La2CaO2(100) slab in I4/mmm, 8.2 Å slab by SCAN+rVV10 → WF 2.56 eV
Sn4NbS8Se2 in P-3m1 by DFT-LDA → electronic density of states near the Fermi level (within about 0.4 eV) 0.188 states/eV per atom
PdCs2Se2 in Pbam by GGA-PBEsol → bulk modulus K 28 GPa
MnY6As2(10-10) slab in P-62m, 13.5 Å slab by r2SCAN meta-GGA → γ_surf 0.85 J/m2
Ag2In in Cmcm, (001) surface, 7.2 Å film by HSE06 hybrid DFT (remark: doubtful: it includes the strain energy of another functional's geometry) → γ_surf 0.62 J/m2
In2Hf6N in Fm-3m, neutral vacancy on the indium sublattice, 36-atom simulation cell, with respect to the elemental phases by r2SCAN meta-GGA → formation enthalpy 4.24 eV
PdPtTe2Se2(010) slab in P21/c, 9.8 Å slab by GGA-PBEsol → WF 4.82 eV
Ca2GeS4 in P21, neutral vacancy on the calcium sublattice (site 1 of 2), 28-atom simulation cell, with respect to the elemental phases by r2SCAN+D3(BJ) → formation enthalpy 6.52 eV